Computed values

monoclinic ZrO2 in P21/c, Te on O's site, charge +2, on the O site with 3 Zr at 2.05 to 2.16 Å by r2SCAN meta-GGA (remark: such values missed their lab check, which had only other elements) → initial-state Zr 3d binding-energy shift from the perfect crystal (one atom 2.5 Å from the defect's centre, the lower in value of 2 sorts there) 0.10 eV, initial-state Zr 3d binding-energy shift from the perfect crystal (one atom 2.5 Å from the defect's centre, the higher in value of 2 sorts there) 0.17 eV, initial-state Zr 3d binding-energy shift from the perfect crystal (one atom 2.6 Å from the defect's centre) 0.65 eV, initial-state Zr 3d binding-energy shift from the perfect crystal (one atom 3.3 Å from the defect's centre) 0.32 eV